Simulation summary

NaAcFeH6 (P3m1) by DFT-PBEsol → volume 10.1 Å³/atom